[dielectric-dependent PBE0] interface between a-Y0.9La0.1O1.5 and GaN (remark: a learned potential made the glass): computed insulator gap = 5.563 eV
[r2SCAN with HSE06 band edges] HfC deposited on GaN(0001) (remark: this method failed its lab check): electron barrier = 1.10 eV, hole barrier = 2.05 eV